First-principles data

At the DFT (PBEsol) level, CsNaK₂I₄ [No. 10] shows a cell volume per atom of 44.0 A^3/atom.
At the DFT (r2SCAN) level, CuBC₄N₄ [No. 215] (-4.5% uniaxial strain along [001]) (remark: without LO-TO splitting) shows a maximum zone-center phonon frequency (no LO-TO splitting) of 2316 cm^-1.
At the PET-OMAD-S (machine-learned potential) level, InGaSbAs [No. 129] shows a formation energy per atom of 0.00 eV atom⁻¹.
At the DFT (r2SCAN) level, Na2MnSnSTe3 [Cm] shows a cell volume per atom of 32.1 A^3/atom.
According to DD-RSH-CAM, Ca₃ZnO₄ [No. 65] (-0.8% uniaxial strain along [001]) has a calculated minimum direct band gap of 6.149 eV.
According to HSEsol, In₅NP₂As₂ [No. 160] (at 4 GPa) has a cell volume per atom of 22.8 A^3/atom.
According to DFT (PBEsol), TiCoAl [No. 107] has a direction-averaged resistivity scaling figure of merit (ρ0λ) of 12.61 10⁻¹⁶ Ω m², a (ρλ)_ab of 12.40 10⁻¹⁶ Ω m², a (ρλ)_c of 13.05 10⁻¹⁶ Ω m², a polycrystalline Poisson's ratio ν (Hill average) of 0.291, a longitudinal sound speed in the polycrystalline material of 6.763 km s⁻¹ and a shear sound speed (polycrystalline) of 3.669 km s⁻¹.
According to DFT-LDA, InGeS₃ [No. 162] has a cell volume per atom of 21.3 A^3/atom.